DFT results

Formula  System  Method  Remark  Result
isolated Re atom on substrate-free 1H-WS₂ single layer with two side-by-side through-thickness S divacancies  -  HSE06+rVV10 on r2SCAN+rVV10 geometries  not checked against measurements; leaving the opening costs more; at its deepest site the atom has taken the place of one W, which it pushed off  energy barrier for passing through the monolayer from its lowest-energy site 1.74 eV
bare InP(110)  etch step ClF3(g) → ClF2 (on 2 In) + F (on 1 P) (ClF3 breaking its Cl-F bond), 1.47 nm² cell  r2SCAN+rVV10  not checked against measurements; no saddle was found  barrier height measured from the initial state of the reaction path 0.00 eV
a single Rh adatom on Nb(110)  -  transition-state theory on RPBE with r2SCAN+rVV10's prefactor  the same calculation in r2SCAN+rVV10 missed its lab check on barriers  Γ_hop per path in the easiest direction at 25 °C 15000 s⁻¹; Γ_hop per path in the easiest direction at 100 °C 590000 s⁻¹; Γ_hop per path in the easiest direction at 250 °C 4e+07 s⁻¹; Γ_hop per path in the easiest direction at 400 °C 4.1e+08 s⁻¹
Ir(CH₃C(O)CHC(CH₂)O) fragment adsorbed on the (100) surface of iridium  -  rev-vdW-DF2  this method missed its lab check  ΔE_form (ref. Ir(s), CH₄(g), H₂O(g), H₂(g)) 4.48 eV